Pb$_{3}$ZrTi$_{2}$O$_{9}$ in Pmm2, +1.6% isotropic strain within the (001) plane by PBE0 -> calculated minimum direct band gap 4.447 eV
La$_{2}$PbSnO$_{6}$ in R$\bar{3}$, (0001) in-plane biaxial strain of +2%, no out-of-plane cell relaxation by HSE -> calculated minimum direct band gap 3.946 eV